r2SCAN meta-GGA gives YbRh2Ge2 in I4/mmm a unscreened plasma energy of free electrons of 3.70 eV, a least unscreened plasma energy over polarisations of 3.32 eV, a lowest plasmon of 14.83 eV, a sunlight absorbed by an opaque piece of 44 %, a daylight through a 10 nm film of 31 % and a width of hyperbolic range of 0.00 eV. r2SCAN meta-GGA predicts that CuPt2Pd5 in Immm has a states at Fermi level with spin-orbit coupling of 1.38 per eV per atom. r2SCAN meta-GGA gives Ca2Rh3Ir in R-3m a sizes of spin moments (with spin-orbit coupling, Rh) of 0.20 μB, a sizes of spin moments (with spin-orbit coupling, Ir) of 0.28 μB and a net spin moment (with spin-orbit coupling) of 0.83 μB per formula unit. r2SCAN meta-GGA gives Sc7Te in Cmcm a log moment slope with log volume of 1.48 and a hydrostatic bulk modulus of 61.2 GPa. r2SCAN meta-GGA predicts that AgHgRhCl6 in P-31c has an electrons per atom (filled shells, Cl 3p) of 5.4 and a band centre from the valence band top (filled shells, Cl 3p) of -2.80 eV. r2SCAN meta-GGA gives FeCu5S4 in Pm a nearest neighbours (Cu–S) of 2.26 Å and a nearest neighbours (Fe–S) of 2.27 Å. r²SCAN+rVV10 predicts that C6H8N2O4S in P21/m has a gap slope with pressure of -43.2 meV/GPa, a theoretical gap slope with log volume of 0.64 eV, a theoretical least direct gap slope with log volume of 0.19 eV and a hydrostatic bulk modulus of 14.8 GPa. r²SCAN+U gives NiTiAsO6 in P-31c a quadrupole coupling size (Ti) of 26.2 MHz, a highest NQR line (Ti) of 5.29 MHz, a field gradient Vzz (As) of -2.21 ×10²¹ V/m², a field gradient's asymmetry (As) of 0.53, a quadrupole coupling size (As) of 16.6 MHz and a highest NQR line (As) of 8.68 MHz. r²SCAN+rVV10 predicts that ThCuTlSe3 in Cmcm has an energy of formation of -1.22 eV/atom. r2SCAN meta-GGA gives Pd3La3Ge in Imm2 an electrons per atom (filled shells, La 5d) of 2.0, a band centre from the Fermi level (filled shells, La 5d) of -2.16 eV, an electrons per atom (filled shells, La 4f) of 0.2, a band centre from the Fermi level (filled shells, La 4f) of -1.94 eV, an electrons per atom (filled shells, Pd 4d) of 9.2 and a band centre from the Fermi level (filled shells, Pd 4d) of -3.35 eV. r²SCAN+rVV10 gives RbCa2Cl5 in Immm a field gradient Vzz (Rb) of -3.06 ×10²¹ V/m², a field gradient's asymmetry (Rb) of 0.55, a quadrupole coupling size (Rb) of 9.88 MHz, a highest NQR line (Rb) of 5.19 MHz, a field gradient Vzz (Ca) of -0.97 ×10²¹ V/m² and a field gradient's asymmetry (Ca) of 0.27. r2SCAN meta-GGA gives AlCr6V5 in Immm a plasma frequency of 3.34 eV, a rms Fermi velocity of 2.81 ×10⁵ m/s, a resistivity times mean free path of 13.6 ×10⁻¹⁶ Ω m², a lowest plasma frequency of 2.85 eV, a highest plasma frequency of 3.97 eV and a resistivity times mean free path along best axis of 10.1 ×10⁻¹⁶ Ω m². r2SCAN meta-GGA gives CuPt3Fe in C2/c a states at Fermi level with spin-orbit coupling of 0.63 per eV per atom and a cohesive energy with spin-orbit coupling of 5.01 eV/atom. r²SCAN shifted to the HSE06 gap gives HgKP3O9 in P212121 a refractive index at 589 nm (along a) of 1.66, a refractive index at 589 nm (along b) of 1.64 and a refractive index at 589 nm (along c) of 1.65. r²SCAN+rVV10 predicts that Pr5C2Br8 in P-1 has a mean electron mass of 2.50 m_e. r2SCAN meta-GGA gives Pb2LiK3O6 in C2/m a nearest neighbours (Pb–O) of 2.21 Å, a nearest neighbours (Li–O) of 2.30 Å and a nearest neighbours (K–O) of 2.65 Å.